Simulation summary

HfO2 in Pca21, vacancy of Hf, net spin 1 μB at charge -1 and 0 μB at charge -2 by r2SCAN meta-GGA (remark: such barriers missed their lab check, and real ones can be far lower) -> classical barrier to electron trapping by the defect in charge state -1, from configuration-coordinate curves 1.12 eV, non-radiative electron-capture barrier by Marcus theory, starting from charge state -1 1.47 eV, Marcus barrier for hole capture in charge state -2 0.00 eV
quartz (silicon dioxide) in P3221, trigonal, Nb incorporated on the Si sublattice, net spin 2 μB at charge -1 and 1 μB at charge -2 by r2SCAN meta-GGA (remark: a lower electronic state was found; one vibration describes it poorly; such barriers missed their lab check, and real ones can be far lower) -> classical barrier to electron trapping by the defect in charge state -1, from configuration-coordinate curves 2.11 eV
diamond cubic elemental silicon in Fd-3m, cubic, substitutional Pd neighboring H at an interstitial site, net spin 0 μB at charge +1 and 1 μB at charge 0 by HISS (remark: from an extrapolated curve; such barriers missed their lab check, and real ones can be far lower) -> classical barrier to electron trapping by the defect in charge state +1, from configuration-coordinate curves 1.97 eV
zinc-blende SiGe in F-43m, cubic, Ge vacancy neighboring F at an interstitial site, an ordered alloy, net spin 2 μB at charge -1 and 1 μB at charge -2 by DD-r2SCAN (remark: the spin is unsure; the carrier changes its orbital on the way; such barriers missed their lab check, and real ones can be far lower) -> classical barrier to electron trapping by the defect in charge state -1, from configuration-coordinate curves 0.01 eV, non-radiative electron-capture barrier by Marcus theory, starting from charge state -1 0.01 eV, Marcus barrier for hole capture in charge state -2 1.16 eV
wurtzite gallium(III) nitride, Sc incorporated on the Ga sublattice neighboring the Ga vacancy, net spin 2 μB at charge -1 and 1 μB at charge -2 by DD-r2SCAN (remark: from an extrapolated curve; such barriers missed their lab check, and real ones can be far lower) -> classical barrier to electron trapping by the defect in charge state -1, from configuration-coordinate curves 0.35 eV, hole capture barrier Eb (classical, CCD, initial charge state q = -2) 1.10 eV
β-trisilicon tetranitride in P63/m, hexagonal, Pd incorporated on the Si sublattice, net spin 2 μB at charge 0 and 3 μB at charge -1 by r2SCAN meta-GGA (remark: the spin is unsure; a lower electronic state was found; such barriers missed their lab check, and real ones can be far lower) -> hole capture barrier Eb (classical, CCD, initial charge state q = -1) 0.17 eV, Marcus barrier for hole capture in charge state -1 0.07 eV
hexagonal lanthanum(III) oxide, Al incorporated on the La sublattice, net spin 0 μB at charge 0 and 1 μB at charge -1 by HSE06 hybrid DFT (remark: depends on the cell's size; such barriers missed their lab check, and real ones can be far lower) -> classical barrier to electron trapping by the defect in charge state 0, from configuration-coordinate curves 0.07 eV
indium gallium zinc oxide in P2/m, monoclinic, gallium–oxygen divacancy, with its cations ordered, on the O site with 2 Ga + 2 Zn neighbours at a mean 1.99 Å, net spin 1 μB at charge 0 and 0 μB at charge -1 by HISS (remark: such barriers missed their lab check, and real ones can be far lower) -> classical barrier to electron trapping by the defect in charge state 0, from configuration-coordinate curves 0.16 eV, non-radiative electron-capture barrier by Marcus theory, starting from charge state 0 0.22 eV, Marcus barrier for hole capture in charge state -1 0.02 eV
α-aluminium oxide in R-3c, rhombohedral, Cr incorporated on the Al sublattice, net spin 2 μB at charge +1 and 3 μB at charge 0 by r2SCAN meta-GGA (remark: from an extrapolated curve; such barriers missed their lab check, and real ones can be far lower) -> hole capture barrier Eb (classical, CCD, initial charge state q = 0) 0.00 eV
α-germanium, substitutional Sn neighboring H at an interstitial site, net spin 1 μB at charge 0 and 0 μB at charge -1 by DD-r2SCAN (remark: one charge is never the lowest (negative U); from an extrapolated curve; such barriers missed their lab check, and real ones can be far lower) -> classical barrier to electron trapping by the defect in charge state 0, from configuration-coordinate curves 0.35 eV, hole capture barrier Eb (classical, CCD, initial charge state q = -1) 0.07 eV
zinc-blende InP in F-43m, vacancy of In, net spin 2 μB at charge -1 and 1 μB at charge -2 by HSE06 hybrid DFT (remark: the same atoms are lower as another defect; the spin is unsure; the carrier changes its orbital on the way; from an extrapolated curve; such barriers missed their lab check, and real ones can be far lower) -> classical barrier to electron trapping by the defect in charge state -1, from configuration-coordinate curves 0.04 eV, non-radiative electron-capture barrier by Marcus theory, starting from charge state -1 0.09 eV, Marcus barrier for hole capture in charge state -2 0.09 eV
monoclinic gallia, N incorporated on the O sublattice, on the O site with 3 Ga neighbours at a mean 1.91 Å, net spin 1 μB at charge +4 and 0 μB at charge +3 by HISS (remark: it has rearranged away from the named sites; the same atoms are lower as another defect; one charge is never the lowest (negative U); the spin is unsure; the host also self-traps holes; such barriers missed their lab check, and real ones can be far lower) -> hole capture barrier Eb (classical, CCD, initial charge state q = +3) 0.00 eV, Marcus barrier for hole capture in charge state +3 0.00 eV
diamond (carbon), Ge-vacancy complex, net spin 1 μB at charge +1 and 2 μB at charge 0 by HSE06 hybrid DFT (remark: from an extrapolated curve; such barriers missed their lab check, and real ones can be far lower) -> hole capture barrier Eb (classical, CCD, initial charge state q = 0) 0.41 eV
4H-carborundum, B incorporated on the Si sublattice, on the hexagonal site of Si, net spin 1 μB at charge 0 and 0 μB at charge -1 by HISS (remark: the carrier changes its orbital on the way; such barriers missed their lab check, and real ones can be far lower) -> classical barrier to electron trapping by the defect in charge state 0, from configuration-coordinate curves 1.59 eV